Simulation summary

According to HSE, hexagonal As1 Ni1 Ta1 [P-62m, hexagonal] has a calculated band-gap energy of 0.00 eV.